DFT results

| Formula | Case | Functional | Mean Bader charge on O atoms [e] |
|---|---|---|---|
| Hf0.5Zr0.5O2 with the monoclinic P21/c crystal structure | Hf16Zr16O64 SQS supercell, one configuration, matched to the polar phase's (011) plane at -1% biaxial strain, own lowest-energy orientation | r2SCAN+rVV10 | -1.35 |